We ran PET-OMat-S (machine-learned potential) on Sn₂PdNiCu₂Ag₂ in Pm (1/1 superlattice) and found that its energy of formation is -0.1 eV per atom.
We ran GGA-PBE on Ag₂K₄AsP in Amm2 (1/1 superlattice) and found that its energy of formation is -0.4 eV per atom.
When TiPdPtNiSi4 in Pm (2 + 2 superlattice) is calculated with WC (remark: doubtful: it includes the strain energy of another functional's geometry), the energy of formation is -0.5 eV per atom.
We ran GGA-PBEsol on Sn₄Cu₂AuPd in Pmm2 (2/2 superlattice) and found that its energy of formation is -0.2 eV per atom.
When TaWGeSi3 in Cm is calculated with MS2 (remark: doubtful: it includes the strain energy of another functional's geometry), the energy of formation is -0.2 eV per atom.
We ran GGA-PBE on Pd₂GeSi in Pmn2₁ and found that its energy of formation is -0.5 eV per atom.
When SnKP in P6₃mc is calculated with LAK, the energy of formation is -0.4 eV per atom.
When rock-salt AlAs in Fm3̄m is calculated with PET-OMAD-S (machine-learned potential), the energy of formation is -0.2 eV per atom. Experimentally, AlAs (F-43m) has a formation enthalpy of -29 kcal/mol.
When Mo₄S₄Se₃Te in Pm is calculated with rSCAN (remark: doubtful: it includes the strain energy of another functional's geometry), the energy of formation is -0.8 eV per atom.
We ran r²SCAN on RuZrPbSnO₆ in R3m (1/1 superlattice) (remark: doubtful: it includes the strain energy of another functional's geometry) and found that its energy of formation is -1.9 eV per atom.
We ran PET-OMat-S+D3(BJ) (machine-learned potential) on MoWSe₂S₂ in P6̄m2 (4/4 superlattice) and found that its energy of formation is -0.8 eV per atom.
We ran r²SCAN on a two-dimensional crystal of NbS₂ (remark: doubtful: it includes the strain energy of another functional's geometry) and found that its energy of formation is -1.2 eV per atom.
When ScGaIn2O6 in P-6m2 (1 + 1 superlattice) is calculated with GGA-PBEsol, the energy of formation is -2.2 eV per atom.
We ran GGA-PBE on W2CrMoN4 in P-6m2 (2 + 2 superlattice) and found that its energy of formation is -0.6 eV per atom.
We ran DFT-LDA on TaMoS4 in Cm (remark: doubtful: it includes the strain energy of another functional's geometry) and found that its energy of formation is -1.2 eV per atom.
We ran GGA-PBE on LiSbSe₂ in Pmmn and found that its energy of formation is -0.6 eV per atom.